1. rhombohedral S [R-3], at 0.5 GPa: rVV10 lowest optical phonon at the zone centre (negative if imaginary) 103.8 cm⁻¹
2. Pd2NiTi [#123], under 3 GPa: DFT (PBEsol) calculated band gap 0.00 eV
3. MgAuZn2Se4 [I-42m], +1.2% biaxial strain in the (001) plane: r2SCAN meta-GGA volume 24.4 Å³ per atom
4. TiCoIrAl [Pmmm]: DFT-LDA (remark: doubtful: it includes the strain energy of another functional's geometry) formation energy -0.78 eV per atom
5. C2ClNO [P-1], at 6 GPa: PBEsol+D3(BJ) calculated smallest direct gap 2.322 eV
6. Zn3BeSe4 [#6]: DFT (PBEsol) (remark: without LO-TO splitting) highest zone-center phonon 479 cm⁻¹
7. Al7Ru [#47]: PET-OMAD-S (machine-learned potential) lowest optical phonon at the zone centre (negative if imaginary) 100.7 cm⁻¹
8. MgZnPb2As4 [I-4], +2.4% uniaxial strain along [100], other dimensions held: PET-OMat-S (machine-learned potential) (remark: without LO-TO splitting) highest zone-center phonon 270 cm⁻¹
9. Ag2B [#194]: DFT-LDA calculated band gap 0.00 eV
10. CuKCs4O2S [#123]: DFT (PBEsol) shear modulus (Hill average) 8.29 GPa, Young's modulus (Hill average) 22.22 GPa, elastic constant C11 39.93 GPa, elastic constant C12 10.75 GPa, elastic constant C13 13.71 GPa
11. HgAg2SiSe3Te [#8]: r2SCAN meta-GGA lattice constant a 8.533 Å, lattice constant b 8.376 Å, lattice constant c 7.359 Å, density 6.187 g/cm³, mean distance to the nearest neighbour 2.462 Å, β of the conventional cell 124.4 °
12. Al10TaNb [#149]: r2SCAN-L volume 15.8 Å³ per atom
13. PbCl2 [#11], +1.5% biaxial strain parallel to (100): HSE06 hybrid DFT longest distance from Pb to its first shell of neighbours 3.115 Å, strain normal to the (100) plane -1.483 %
14. V2HfTaN4 [#25]: DFT (PBEsol) phonon-limited resistivity at 300 K 36.0 μΩ cm
15. GaMoOBr4 [#5], cell parameters taken from MoGaOCl4: DFT-LDA magnetic moment 0.13 μB per atom
16. Y2Ba2O5 [#12], -4.5% uniaxial deformation along [100]: r2SCAN meta-GGA energy relative to the unstrained cell 13.57 meV/atom, uniaxial stress, positive in tension -5.526 GPa